crystal  symmetry  theory  remark  result
Al3Na4HSi3O12  P-43n  DFT-r2SCAN  -  ρ 2.25 g/cm³; formation energy with respect to competing phases -12 meV/atom; crystal binding energy relative to isolated atoms 5.60 eV/atom
Ga7Mn5Sc  Imm2  DFT-r2SCAN  the magnetic order is undecided  magnetic moment per atom 0.0 Bohr magnetons per atom